DFT results

Compound & System & Theory & Remark & Shortest bond length Cu-Cu [Å] & Longest bond length Cu-Cu [Å] & Bond length Cu-B (to the adsorbate) [Å] \\
\hline
clean (111) surface of copper & surface Cu atom (bonded to 9 Cu, and to B of the adsorbate; level with the adsorbate-free surface's top heavy atom; one of 2 alike) beside the adsorbed product of the step BCl3 → BCl2* + Cl*, areal coverage of 1.14 per square nanometer & r2SCAN+rVV10 & the product may have lower forms & 2.45 & 2.57 & 2.14 \\